First-principles data

RbErS2 [R-3m], electrons; HSE06 hybrid DFT; Seebeck coefficient at 600 K and a carrier concentration of 1e+18 cm⁻³: -616 μV/K; Seebeck coefficient at 600 K and a carrier concentration of 1e+19 cm⁻³: -418 μV/K; Seebeck coefficient at 600 K and a carrier concentration of 1e+20 cm⁻³: -226 μV/K; Seebeck coefficient at 600 K and a carrier concentration of 1e+21 cm⁻³: -78 μV/K